First-principles data

At the DFT (r2SCAN) level, YMnCoSi2 [I-4m2, no. 119] shows a formation energy of -0.67 eV per atom.
At the DFT (r2SCAN) level, Co9Pd [Amm2, no. 38] shows a formation energy of 0.05 eV per atom.
According to r2SCAN+rVV10, Zn5CN2 [I-4m2] has a formation energy of 0.25 eV per atom.
At the DFT (r2SCAN) level, Al3NbO6 [P1, no. 1] shows a formation energy of -3.07 eV per atom.
At the DFT (r2SCAN) level, VMnRuAl [F-43m, no. 216] shows a formation energy of -0.46 eV per atom.
According to DFT (r2SCAN), Cu5O4F [P21, no. 4] has a formation energy of -0.85 eV per atom.
According to DFT (r2SCAN), GdIrO3 [P21/c, no. 14] has a formation energy of -2.17 eV per atom.
At the r2SCAN+U level, ZnFeVO4 [Imma, no. 74] shows a formation energy of -2.03 eV per atom.